compound; symmetry; theory; remark; E_mix (ref. InSb and GaSb, both Fm3̄m) [meV per atom]
ordered In₀.₂₅Ga₀.₇₅Sb; No. 221; SevenNet-0 (machine-learned potential); doubtful: the cell and its end members may not have kept one structure; 15.52